Simulation summary

## CH2NH2 adsorbate on the Al/Rh-terminated RhAl(110) facet
RPBE//rev-vdW-DF2 results
remark: the same calculation in rev-vdW-DF2 missed its lab check
E_f [CH4(g)/NH3(g)/H2(g) reference]: 1.44 eV

## nitrogen adatom on carbon-precovered iridium (111) (3.9 × 10¹⁴ C atoms/cm²), simulation cell of 1.03 nm² in the surface plane
rev-vdW-DF2 results
remark: this method missed its lab check on clean surfaces; the search may have missed a lower arrangement of the layer
E_form using NH3 gas and H2 gas as references: 1.06 eV
shift in adsorption energy vs. the clean surface (positive if weaker): 0.56 eV

## CHCH2CH2C adsorbed on Ru(0001)
RPBE//rev-vdW-DF2 results
remark: the same calculation in rev-vdW-DF2 missed its lab check
E_form using CH4 gas and H2 gas as references: 4.14 eV

## Ti(HF)(NH)F3 adsorbed on N/Ti-terminated TiN(100)
rev-vdW-DF2 results
remark: this method missed its lab check; some starts fell apart, so it may be short-lived
E_f (vs. Ti(s), HF(g), NH3(g), H2(g)): -7.94 eV

## single water molecule incorporated molecularly or as two hydroxyl groups in amorphous indium gallium zinc oxide (In:Ga:Zn = 5:1:6), at a site beside a void where it rests at charge 0 as two hydroxyls, with O bonded to Zn at 2.01 Å, Zn at 2.18 Å, In at 2.21 Å, and O bonded to Ga at 2.04 Å, In at 2.35 Å, Zn at 2.38 Å, Fermi level at the conduction band minimum, against water vapour
HSE06 (relaxed in HSE06) results
remark: a learned potential made the glass; not checked against measurements, and a related check on crystals missed; without dispersion; one site in one model; includes a lasting rearrangement of the glass
ΔEf (charge 0): -0.71 eV

## F on O's site in amorphous In-Ga oxide (In:Ga = 3:1), mean over 4 sites with 3 In + 1 Ga around the defect's anion, Fermi level at the conduction band minimum, against ½F2 and ½O2
HSE06 results
remark: a learned potential made the glass; not checked against measurements; some sites trap no further electrons
ΔEf (charge +1): -1.01 eV

## cyclo[CH(SiH)CHCHCHCH]/δ-Ni2Si(100), Ni-terminated (axes b < a < c)
RPBE//rev-vdW-DF2 results
remark: the same calculation in rev-vdW-DF2 missed its lab check
E_f [SiH4(g)/CH4(g)/H2(g) reference]: 5.40 eV

## CHCHO adsorbed on Pt(111)
RPBE//rev-vdW-DF2 results
remark: the same calculation in rev-vdW-DF2 missed its lab check
E_f [CH4(g)/H2O(g)/H2(g) reference]: 3.54 eV

## F interstitial in low-density amorphous InGaZnO4 (5.24 g/cm³), fluoride site at q = -1, bond lengths F–Ga 2.11 Å, F–In 2.17 and 2.25 Å, Fermi level at the CBM, relative to ½F2
r2SCAN results
remark: a learned potential made the glass; not checked against measurements; one site in one model
ΔEf (charge -1): -2.95 eV

## amorphous In-Ga-O (In:Ga = 1:1) containing one interstitial O2 molecule, adjacent to a void, where the 0 charge state is a spin-triplet O2 molecule with one O coordinated to no cation and the other to In at 2.44 Å, Fermi energy at the conduction band edge, with respect to gaseous O2
HSE06 results
remark: a learned potential made the glass; not checked against measurements, and a related check on crystals missed; without dispersion; one site in one model
ΔEf (charge 0): 1.32 eV
ΔEf (charge -1): 0.20 eV
ΔEf (charge -2): -0.30 eV

## CHCHCCCHO on Mo(321)
RPBE//rev-vdW-DF2 results
remark: the same calculation in rev-vdW-DF2 missed its lab check
E_f [CH4(g)/H2O(g)/H2(g) reference]: 5.56 eV

## SiBrCH3 adsorbed on the Si-terminated TaSi2(10-12) surface
r2SCAN+rVV10//rev-vdW-DF2 results
remark: the same calculation in rev-vdW-DF2 missed its lab check
formation energy relative to CH4(g), SiH4(g), HBr(g) and H2(g): -1.30 eV

## molybdenum monocarbide [P-6m2, No. 187], neutral C vacancy (VC)
optB86b-vdW on r2SCAN geometries results
remark: not checked against measurements
E_f (diamond reference): 2.12 eV

## N_O defect in a-In-Zn-O (In/Zn = 5/1), O site, d(In–O) = 2.04, 2.07, 2.11 Å in the defect-free cell, EF = E_CBM, chemical potentials from ½N2 and ½O2
HISS results
remark: a learned potential made the glass; not checked against measurements, and a related check on crystals missed; a single hole may be bound too weakly; one site in one model
ΔEf (charge 0): 4.79 eV

## nitrogen vacancy near the Si3N4/Si(111) interface, 3.6 Å into the amorphous Si3N4 from interface 2, site bonded to 3 Si, EF at the VBM of Si, vs. N2 molecules
HSE06 results
remark: one site in one model; includes a wider rearrangement of the stack; its rebonding leaves an atom further out short of a bond; not converged with the cell's size; not checked against measurements
ΔEf, charge state +1: 1.29 eV

## Ta(HBr)(NH)Br adsorbed on the N-terminated (10-11) surface of ε-TaN
optB88-vdW//rev-vdW-DF2 results
remark: the same calculation in rev-vdW-DF2 missed its lab check
E_f (vs. Ta(s), HBr(g), NH3(g), H2(g)): -4.04 eV

## SiCl adsorbed on the Si-terminated NbSi2(10-12) surface
rev-vdW-DF2 results
remark: this method missed its lab check
E_f [SiH4(g)/HCl(g)/H2(g) reference]: -1.68 eV

## N on O's site in amorphous Ga-Zn oxide (Ga:Zn = 1:5), at an O site originally bonded to Ga at 1.82 Å, Zn at 1.94 Å, Zn at 2.07 Å, Zn at 2.11 Å, Fermi level at the conduction band minimum, against ½N2 and ½O2
HSE06 (relaxed in HSE06) results
remark: a learned potential made the glass; not checked against measurements, and a related check on crystals missed; one site in one model
ΔEf (charge 0): 4.80 eV

## atomic Al adsorbed on Rh(111) precovered with 9.9 AlCl per nm², 1.01 nm² cell
optB88-vdW//rev-vdW-DF2 results
remark: the same calculation in rev-vdW-DF2 missed its lab check on clean surfaces; the layer rearranges into a higher form than its reference, and a lower one may exist
E_f vs. bulk Al: -0.56 eV
shift in adsorption energy vs. the clean surface (positive if weaker): 0.62 eV

## CCCC adsorbed on Si-terminated PtSi(011) (axes b < a < c)
RPBE//rev-vdW-DF2 results
remark: the same calculation in rev-vdW-DF2 missed its lab check
E_form using CH4 gas and H2 gas as references: 8.71 eV

## CCHCHCHO on W(110)
RPBE//rev-vdW-DF2 results
remark: the same calculation in rev-vdW-DF2 missed its lab check
E_f [CH4(g)/H2O(g)/H2(g) reference]: 4.02 eV

## surface-bound PH2 on silicon-terminated tetragonal MoSi2(112)
optB88-vdW//rev-vdW-DF2 results
remark: the same calculation in rev-vdW-DF2 missed its lab check
E_form using PH3 gas and H2 gas as references: -0.94 eV

## F on O's site in amorphous In-Ga-Zn oxide (In:Ga:Zn = 10:1:1), mean over sites, Fermi level at the conduction band minimum, against ½F2 and ½O2
HSE06 results
remark: a learned potential made the glass; not checked against measurements; the sites that gave a value needn't be typical; some sites trap no further electrons; some of its traps are shallow in r2SCAN, and may ionise in a larger cell
ΔEf (charge -1): 0.89 eV

## SiH2SiH2 adsorbed on (100)-oriented CoSi with Co/Si termination after predeposition of 12.8 Si atoms/nm², simulation cell of 1.17 nm² in the surface plane
rev-vdW-DF2 results
remark: this method missed its lab check on clean surfaces; the surface itself rearranges
E_form using SiH4 gas and H2 gas as references: -0.79 eV
shift in adsorption energy vs. the clean surface (positive if weaker): 1.37 eV